First-principles data

Sc3SiN2 in #194 by r2SCAN => volume 13.8 A^3/atom
CaCN2 in #166 by r2SCAN+rVV10 => formation energy per atom -1.06 eV atom⁻¹ [experimental value: formation enthalpy -0.9084 eV/atom (F5_1, 298 K)]
TaNb2MoS2 in #99 by PBEsol => calculated energy gap 0.00 eV
ordered W0.75Mo0.25 (221) surface in #223 by r2SCAN => surface energy σ 3.71 J/m²